First-principles data

compound  space group  system  method  result
Bi2Ge2O7  C2/m  S replacing O (S_{O}) (site 2 of 3), 1 in every 21 substituted  DFT-r2SCAN  lattice parameter a 7.272 Å; cell length b 9.069 Å; cell length c 5.023 Å; mean nearest-neighbor distance d_NN of the dopant site 2.148 Å; volume change per atom 1.192 %
Mg2AuGa2  C2/m  -  DFT-r2SCAN  lattice parameter a 9.874 Å; cell length b 3.610 Å; cell length c 11.16 Å
RhPdAgIn  F-43m  Ni substituting for Pd, 1 in 8  DFT-r2SCAN  lattice parameter a 6.370 Å; average of the 8 shortest interatomic distances from the doping site 2.715 Å; volume change per atom -0.750 %
Sr5Cu3  Fmmm  Ag replacing Cu (Ag_{Cu}) (site 3 of 3), 1 in every 12 substituted  DFT-r2SCAN  lattice parameter a 11.53 Å; cell length b 11.56 Å; cell length c 15.98 Å; mean nearest-neighbor distance d_NN of the dopant site 2.622 Å; volume change per atom 0.825 %
Tl3SCl  C2/m  -  r2SCAN+rVV10  lattice parameter a 12.25 Å; cell length b 4.060 Å; cell length c 12.13 Å
magnesium orthosilicate (Mg2SiO4)  Cmc21  Mn replacing Si (Mn_{Si}), 1 in every 6 substituted  DFT-HSE06  lattice parameter a 2.773 Å; cell length b 9.399 Å; cell length c 9.400 Å; average of the 6 shortest interatomic distances from the doping site 1.897 Å; volume change per atom 1.228 %
In2GaPAs2  P3m1  Pb replacing In (Pb_{In}) (site 3 of 4), 1 in every 12 substituted  DFT-r2SCAN  lattice parameter a 4.195 Å; average of the 4 shortest interatomic distances from the doping site 2.678 Å; volume change per atom 1.535 %
TiHf2TaSe8  P2/m  Te replacing Se (Te_{Se}) (site 2 of 4), 1 in every 16 substituted  r2SCAN+D3(BJ)  lattice parameter a 6.327 Å; cell length b 3.652 Å; cell length c 12.46 Å; average of the 3 shortest interatomic distances from the doping site 2.800 Å; volume change per atom 1.665 %
Ag2ZnSiS4  Pmn21  Ge substituting for Si, 1 in 4  DFT-r2SCAN  lattice parameter a 7.353 Å; cell length b 7.056 Å; cell length c 6.459 Å; average of the 4 shortest interatomic distances from the doping site 2.230 Å; volume change per atom 0.812 %
Co8Si  I4/mmm  Fe replacing Co (Fe_{Co}) (next to 11 Co and 1 Si), 1 in every 24 substituted  DFT-r2SCAN  lattice parameter a 7.470 Å; cell length c 3.512 Å; average of the 12 shortest interatomic distances from the doping site 2.494 Å; volume change per atom 0.166 %
Al2Ge2O7  P21/m  In replacing Ge (In_{Ge}) (site 1 of 2), 1 in every 8 substituted  DFT-HSE06  lattice parameter a 4.958 Å; cell length b 6.786 Å; cell length c 7.705 Å; average of the 4 shortest interatomic distances from the doping site 2.062 Å; volume change per atom 1.409 %
V2CuAl  P4/mmm  -  DFT-r2SCAN  lattice parameter a 3.543 Å; cell length c 4.163 Å